First-principles data

According to rev-vdW-DF2//r²SCAN+rVV10, the reaction HF(g) → HF(surface, split or whole) on restructured bare (010) surface of β-Ga2O3 following adsorption of 5.1 molecules of HF per square nanometer (1.37 nm² supercell) (remark: not checked against measurements; a rebuilt layer, which a real surface needn't reach) has an average ΔE of reaction over the coverage range from zero to the present coverage of -1.78 eV and an interval-averaged reaction energy (coverage from 2.9/nm² to the current coverage) of -1.58 eV.